## Mg-Ag-Au compound MgAg₃Au₂ (Cmmm, #65)
r²SCAN results
average volume of magnesium atoms by Bader partitioning: 5.8 Å^3
average volume of silver atoms by Bader partitioning: 18.2 Å^3
average volume of gold atoms by Bader partitioning: 21.9 Å^3

## La-Ru-Ir-Ga compound La₂RuIr₃Ga₄ (P4̄m2, #115)
r²SCAN results
average volume of lanthanum atoms by Bader partitioning: 20.7 Å^3
average volume of ruthenium atoms by Bader partitioning: 19.3 Å^3
average volume of iridium atoms by Bader partitioning: 24.6 Å^3
average volume of gallium atoms by Bader partitioning: 13.8 Å^3

## MnCrBr₆ (manganese chromium bromide) (C2/m, #12)
r2SCAN+U+rVV10 results
average volume of manganese atoms by Bader partitioning: 10.8 Å^3
average volume of chromium atoms by Bader partitioning: 9.9 Å^3
average volume of bromine atoms by Bader partitioning: 33.9 Å^3

## KHg2PdF8 (P-1)
r²SCAN results
average volume of potassium atoms by Bader partitioning: 18.3 Å^3
average volume of mercury atoms by Bader partitioning: 19.8 Å^3
average volume of palladium atoms by Bader partitioning: 12.6 Å^3
average volume of fluorine atoms by Bader partitioning: 14.0 Å^3

## Mg4CdS5 (I-4m2)
r²SCAN results
average volume of magnesium atoms by Bader partitioning: 6.4 Å^3
average volume of cadmium atoms by Bader partitioning: 20.4 Å^3
average volume of sulfur atoms by Bader partitioning: 37.2 Å^3

## LaSc3 (Imm2)
r²SCAN results
average volume of lanthanum atoms by Bader partitioning: 35.0 Å^3
average volume of scandium atoms by Bader partitioning: 23.6 Å^3

## SrMnIrP₂ (strontium manganese iridium phosphide) (I4̄m2, #119)
r²SCAN results
average volume of strontium atoms by Bader partitioning: 18.6 Å^3
average volume of manganese atoms by Bader partitioning: 11.1 Å^3
average volume of iridium atoms by Bader partitioning: 20.7 Å^3
average volume of phosphorus atoms by Bader partitioning: 21.2 Å^3

## Sc-Co-Ga compound Sc₄Co₃Ga (P4/mmm, #123)
r²SCAN results
average volume of scandium atoms by Bader partitioning: 11.2 Å^3
average volume of cobalt atoms by Bader partitioning: 21.3 Å^3
average volume of gallium atoms by Bader partitioning: 24.3 Å^3

## Fr2LiYbBr6 (Fm-3m)
r2SCAN+rVV10 results
average volume of francium atoms by Bader partitioning: 41.5 Å^3
average volume of lithium atoms by Bader partitioning: 4.0 Å^3
average volume of ytterbium atoms by Bader partitioning: 14.5 Å^3
average volume of bromine atoms by Bader partitioning: 38.0 Å^3

## Sr₂Ir₃AuSb₄ (strontium iridium gold antimonide) (P4̄m2, #115)
r²SCAN results
average volume of strontium atoms by Bader partitioning: 18.8 Å^3
average volume of iridium atoms by Bader partitioning: 25.7 Å^3
average volume of gold atoms by Bader partitioning: 24.1 Å^3
average volume of antimony atoms by Bader partitioning: 22.7 Å^3

## La-Mg-Ni-Au compound La₂Mg₄NiAu (Amm2, #38)
r²SCAN results
average volume of lanthanum atoms by Bader partitioning: 27.2 Å^3
average volume of magnesium atoms by Bader partitioning: 13.0 Å^3
average volume of nickel atoms by Bader partitioning: 39.4 Å^3
average volume of gold atoms by Bader partitioning: 43.1 Å^3

## Fr₂MnTe₂ (francium manganese telluride) (Ibam, #72)
r2SCAN+rVV10 results
average volume of francium atoms by Bader partitioning: 47.3 Å^3
average volume of manganese atoms by Bader partitioning: 16.1 Å^3
average volume of tellurium atoms by Bader partitioning: 54.3 Å^3